- RbMnF4 [P21/c]: r2SCAN+U D_calc 3.87 g/cm^3, formation energy ΔEcp relative to the most competing phases 10 meV atom⁻¹
- GeO3Ti [#148]: HSE06 calculated Eg 1.92 eV